A sheet of WMo3Se2Te6 was studied in vdW-DF-C09 (remark: doubtful), where its work function Φ equals 5.0 eV.

Within DFT (PBE), the (100) surface of Co2Cu [C2/m] (9.0 Å film) is found to have a work function Φ of 4.5 eV.

In substituting for Sn in a sheet of SnO (5.56% In) was studied in DFT (PBEsol), where its work function Φ equals 4.8 eV.

The (0001) surface plane of Mn$_3$Sn [P6$_3$/mmc, #194] (8.6 Å thick film) was studied in DFT (PBE), where its work function Φ equals 4.4 eV.

Within WC, the (110) surface plane of NbNiSi [F$\bar{4}$3m, #216] (10.0 Å thick film) is found to have a work function Φ of 4.4 eV.

A slab model of the (001) surface of CuAl$_5$ (≈13-Å-thick layer, film plane {111} in the underlying cubic frame, outermost Al exchanged for Mg) was studied in DFT (PBEsol), where its work function Φ equals 3.5 eV.

The (100) surface plane of LaAgSb$_2$ [P4/nmm, #129] (4.4 Å thick film) was studied in DFT (PBEsol), where its work function Φ equals 4.3 eV.

Within DFT (LDA), the (100) surface plane of Mo$_3$Ag$_2$ [C2/m, #12] (6.8 Å thick film) is found to have a work function Φ of 4.7 eV.

The (11$\bar{2}$0) surface plane of GeSi$_3$C$_3$Sn [P3m1, #156] (5.0 Å thick film) was studied in DFT (PBEsol), where its work function Φ equals 4.8 eV.

The (100) surface plane of ThCo$_2$As$_2$ [P4/nmm, #129] (8.3 Å thick film) was studied in DFT (LDA) (remark: doubtful), where its work function Φ equals 4.2 eV.

The (100) surface plane of ZrGa$_3$ [I4/mmm, #139] (3.9 Å thick film) was studied in DFT (PBEsol), where its work function Φ equals 4.0 eV.

The (001) surface plane of orthorhombic RhGe (16.1 Å thick film) was studied in r2SCAN+SOC, where its work function Φ equals 4.7 eV.

Within DFT (PBEsol), the (110) surface plane of AgCuNiSn [F$\bar{4}$3m, #216] (4.4 Å thick film) is found to have a work function Φ of 4.3 eV.

Within DFT (PBEsol), a (110) film of InPbTe2 (about 13 Å thick ({100} on the underlying cubic axes), with Ge for the outermost Pb) is found to have a work function Φ of 4.5 eV.

Within revPBE, the (010) surface plane of TiVSi$_4$ [Amm2, #38] (3.5 Å thick film) is found to have a work function Φ of 4.4 eV.

Within DFT (PBE), the (100) surface plane of Hf$_4$AgIn [C2/m, #12] (5.8 Å thick film) is found to have a work function Φ of 3.8 eV.

Within revPBE, the (11$\bar{2}$0) surface plane of NiAs-type CrSb (8.0 Å thick film) is found to have a work function Φ of 4.4 eV.

The (001) surface plane of MnP-type PdGe [Pnma, #62] (12.4 Å thick film) was studied in DFT (r2SCAN), where its work function Φ equals 4.6 eV.

The (100) surface plane of Cu$_3$Al [Pmmn, #59] (6.4 Å thick film) was studied in revPBE, where its work function Φ equals 4.6 eV.

The (010) surface plane of WGeSi [Cmcm, #63] (8.1 Å thick film) was studied in DFT (r2SCAN), where its work function Φ equals 4.5 eV.

Within DFT (r2SCAN), an ultrathin sheet of TaMoSe$_4$ [Cm, #8] (2L) is found to have a work function Φ of 5.6 eV.

Within DFT (PBE), the (111) surface plane of Tl$_2$WCl$_6$ [Fm$\bar{3}$m, #225] (5.8 Å thick film) is found to have a work function Φ of 4.5 eV.

An ultrathin sheet of LaYC$_2$I$_2$ [Cm, #8] (1 layer thick) was studied in PBE+D3(BJ) (remark: doubtful), where its work function Φ equals 4.6 eV.

Within PBE+rVV10L, the (111) surface of Nb3Sn [Pm-3m] (9.6 Å film) is found to have a work function Φ of 4.6 eV.

A slab model of the (010) surface of Fe$_2$Co (≈8-Å-thick layer, film plane {110} in the underlying cubic frame, outermost Fe exchanged for Mn) was studied in DFT (r2SCAN), where its work function Φ equals 4.7 eV.

Within DFT (PBE), a neutral Se$_\text{Ga}$ center in a sheet of GaSe (supercell of 36 atoms) (remark: doubtful) is found to have a work function Φ of 5.1 eV.

Within rev-vdW-DF2, the (001) surface plane of rock-salt HfN (4.5 Å thick film) is found to have a work function Φ of 3.2 eV. When HfN (Fm-3m) is measured, the work function is 3.7 eV.

The (110) surface plane of InBi [F$\bar{4}$3m, #216] (7.3 Å thick film) was studied in WC (remark: doubtful), where its work function Φ equals 4.0 eV.

The (001) surface plane of fcc Ru (9.4 Å thick film) was studied in DFT (PBEsol), where its work function Φ equals 5.0 eV. Experiment gives Ru (P63/mmc) a work function of 5.52 eV ((001) face, macroscopic work function).

Within DFT (PBE), the (001) surface plane of TiSi2-type TiGe$_2$ (8.7 Å thick film) is found to have a work function Φ of 4.2 eV.

Within r2SCAN+rVV10, a two-dimensional crystal of monoclinic Hf2SSeTe2 [Cm, no. 8] (4 layers) (remark: doubtful) is found to have a work function Φ of 4.9 eV.

Within r2SCAN+rVV10, the (010) surface plane of orthorhombic InS (21.3 Å thick film) is found to have a work function Φ of 4.4 eV.